{"formula": "amorphous In-Ga-Zn oxide (In:Ga:Zn = 2:1:3)", "case": "O atom (bonded to 2 In and 2 Zn at 2.01 to 2.30 Å), defect-free, quenched sample 1", "xc": "HSE06 on r2SCAN geometries", "remark": "such values missed their lab check; a learned potential made the glass", "C_Q (e²qQ/h) of ¹⁷O [MHz]": -1.97}
{"formula": "neutral Ti atom interacting with a neutral Xe atom in vacuum", "case": "lowest electronic state identified", "xc": "scalar-relativistic r2SCAN", "excitation energy from the lowest to the next electron configuration found at 1.4 Å [eV]": 0.23, "excitation energy from the lowest to the next electron configuration found at 1.5 Å [eV]": 0.03, "excitation energy from the lowest to the next electron configuration found at 1.6 Å [eV]": 0.04, "excitation energy from the lowest to the next electron configuration found at 1.8 Å [eV]": 0.06, "excitation energy from the lowest to the next electron configuration found at 2 Å [eV]": 0.23, "excitation energy from the lowest to the next electron configuration found at 2.2 Å [eV]": 0.27}
{"formula": "amorphous InGaZnO4", "case": "O atom (bonded to 2 In, 1 Ga and 1 Zn; 3.62 Å from the defect) at interstitial H (charge -1; as a hydroxyl; nearest metals Zn at 2.4 Å, Ga at 2.5 Å, Ga at 2.7 Å, Zn at 2.9 Å and Zn at 2.9 Å)", "xc": "HSE06 on r2SCAN geometries", "remark": "such values missed their lab check; a learned potential made the glass; it may ionize in a larger cell; metals trap two of the electrons, and in HSE06 such forms are almost never as stable as charge +1", "C_Q (e²qQ/h) of ¹⁷O [MHz]": 3.57}
{"formula": "gaseous RuHCl3", "case": "name: trichlorohydridoruthenium", "xc": "binary-encounter-Bethe (BEB) theory on Hartree-Fock orbitals with an ωB97M-V threshold", "remark": "not checked against measurements; Hartree-Fock's electronic state may differ from DFT's; a ground state's spin is unsure", "ionization rate constant Kiz for Maxwellian electrons at Te = 2 eV [m³/s]": 3.1e-16, "ionization rate constant Kiz for Maxwellian electrons at Te = 3 eV [m³/s]": 2.6e-15, "ionization rate constant Kiz for Maxwellian electrons at Te = 5 eV [m³/s]": 1.8e-14, "ionization rate constant Kiz for Maxwellian electrons at Te = 10 eV [m³/s]": 9.6e-14}